Calculated properties

crystal; space group; functional; result; observed
indium tungsten oxide In2WO6; P212121; r2SCAN+SOC; "valence-band spin-splitting energy 0.00 meV; spin-splitting energy ΔE (CB) 0.00 meV; CB spin-splitting coefficient α 0.08 eV Å"; -
RuInSn2 intermetallic; Cmcm; r²SCAN; "ε2^inter(3 eV) 25; ε2^inter(5 eV) 12"; -
barium magnesium aluminum germanide Ba2Mg3AlGe4; P-4m2; r²SCAN; "unscreened intraband plasma energy 4.45 eV; minimum unscreened plasma energy over polarizations 0.80 eV; position of the lowest plasmon resonance 12.02 eV; absorptance averaged over the solar spectrum in the opaque limit 49 %; T_vis of a 10 nm film 26 %; hyperbolic window width 0.84 eV"; -
AgAu3Sn2 intermetallic; Cmcm; r²SCAN; enthalpy of formation -0.06 eV per atom; -
digallium tritelluride; I41md; r2SCAN+SOC; r2SCAN band gap with spin-orbit coupling 1.04 eV; Ga2Te3 (F-43m): band gap = 1.1 eV (298 K)
calcium copper silicide Ca3Cu4Si4; Immm; r²SCAN; "average QTAIM atomic volume of Ca 12.7 Å^3; average QTAIM atomic volume of Cu 15.7 Å^3; average QTAIM atomic volume of Si 22.1 Å^3"; -
Ti4Au3Sn2 intermetallic; C2/m; r²SCAN; "smallest gold–gold separation d_min 2.85 Å; nearest-neighbour Ti–Au distance 2.87 Å; nearest-neighbour Au–Sn distance 2.90 Å"; -
C24H18Cl2N2PdS2; P-1; r2SCAN+rVV10; "effective mass of holes in a direction inclined at 4° to [1−10] 1.9 m_0; effective mass of holes in a direction inclined at 17° to [110] 14 m_0; hole effective mass at 11° from the normal to the ab plane 20 m_0"; -